According to r²SCAN+rVV10, the reaction MoCl5 → MoCl4* + Cl* at a full inhibitor layer of butylphosphonic acid (bound by BuPO3H2 → PC4H10O3* + ½ H2; 5.9 per nm²), less one molecule per cell, on clean Mo(110) (surface cell area 1.54 nm²) (remark: an unconfirmed saddle; the inhibitors move aside, over an unknown barrier; the reference layer relaxed to a lower form) has a QTAIM charge of the reacting Cl atom at the transition state of -0.78 e.